Ag3In4Sn (space group P4mm) / TPSS (remark: doubtful: it includes the strain energy of another functional's geometry) / E_f: 0.00 eV per atom
Rb2MnBr4 (space group Fmmm), ε_[001] = +2%, uniaxial / r²SCAN / magnetization M: 0.00 Bohr magnetons per atom
wolframite-type InVO4 (space group P2/c), (100) plane strained biaxially by -1% / r²SCAN / maximum first-shell bond length around indium: 2.291 angstrom / relative change in the (100) interplanar spacing: 0.951 %
CsCuSe (space group P63/mmc) / BEEF-vdW / E_f: -0.69 eV per atom